{"formula": "dichloro(tetramethylethylenediamine)cobalt adsorbed on bare Cu(111)", "case": "coverage 1.14 per nm², intact", "xc": "r²SCAN+rVV10", "remark": "partly dissociated, with a bond stretched by over 18%; at best metastable, as a reacted form is lower in r2SCAN+rVV10", "min. d(Co–Cu), adsorbate Co to surface Cu [Å]": 2.43, "min. d(Cl–Cu), adsorbate Cl to surface Cu [Å]": 2.47, "min. d(N–Cu), adsorbate N to surface Cu [Å]": 2.31, "largest Co-N bond length change, adsorbed minus free molecule [Å]": 2.487, "largest Co-Cl bond length change, adsorbed minus free molecule [Å]": 0.101, "largest C-N bond length change, adsorbed minus free molecule [Å]": -0.015}